According to r2SCAN, orthorhombic WIrO4 (space group Cmmm, no. 65) ((100) biaxial strain, ε = +0.5%) has an electronic DOS in a window of about ±0.2 eV centered on the Fermi energy of 0.238 states/eV per atom, an energy relative to the unstrained structure of 0.919 meV per atom and an average in-plane stress (tensile positive) of 3.012 GPa.

At the optB88-vdW level, orthorhombic platinum(IV) selenide (space group Pnnm, no. 58) shows an electronic DOS in a window of about ±0.2 eV centered on the Fermi energy of 0.597 states/eV per atom.

At the r2SCAN level, monoclinic Si5Ge6C (space group Pm, no. 6) (external pressure of 6 GPa) shows a length of lattice vector a of 6.473 angstrom, a lattice constant b of 3.744 angstrom, a unit cell dimension c of 9.169 angstrom, a crystallographic density Dx of 4.396 g cm⁻³, a mean nearest-neighbor separation of 2.203 angstrom and a minimum first-shell distance around C of 1.937 angstrom.

According to GW (G0W0 from HSE06), cinnabar-type mercury(II) selenide (shear strain of +3.6% between the [11-20] and [1-100] directions) has an E_onset (α = 10 μm⁻¹) of 2.898 eV, an optical reflectivity at a wavelength of 589 nm of 29.99 %, a refractive index n (λ = 589 nm) of 3.415, a k (589 nm) of 0.137, a refractive index n (λ = 193 nm) of 1.467 and a k (193 nm) of 2.140. In experiments on unstrained HgSe (F-43m), the refractive index is 3.46 (at 589 nm).